Computed values

We ran r²SCAN+rVV10 on strontium(001) on top of dimolybdenum carbide (110) (ζ-Fe2N type) and found that its work of separation (WoS) is 2.15 J m-2, its work of adhesion (limited to the metal's work of cohesion) is 0.84 J m-2, its equilibrium contact angle is 0 ° and its interfacial distance is 1.98 angstrom.